DFT results

Calculations on the (001) surface of WTc (space group P42/mmc) with r²SCAN yield a surface energy of 3.23 J/m^2. Calculations on the (321) surface of GaCd2Mg4Li (space group I4/mcm) with r²SCAN yield a surface energy of 0.69 J/m^2. Calculations on the (20-1) surface of Mg2Y2NaAsS4 (space group C2/m) with r²SCAN yield a surface energy of 0.59 J/m^2. With r²SCAN, we obtain for the (411) surface of HgAs2 (space group I4122) a surface energy of 0.31 J/m^2. Calculations on the (100) surface of Al2MgO4 spinel (space group Fd-3m) with r²SCAN (remark: may be polar) yield a surface energy of 2.47 J/m^2. Experiment gives Al2MgO4 (spinel, Fd-3m) a mean surface energy of 1.8 J/m² (surface enthalpy, average over faces, derived indirectly, oxide melt solution calorimetry). With r2SCAN+rVV10, we obtain for the (032) surface of Li6Cd5SnSb4 (space group P1) a surface energy of 0.58 J/m^2. With r²SCAN, we obtain for the (111) surface of LuRh2In (space group Fm-3m) a surface energy of 1.87 J/m^2. With r2SCAN+rVV10, we obtain for the (0001) surface of Ca3GeSe4 (space group R-3m) a surface energy of 0.36 J/m^2.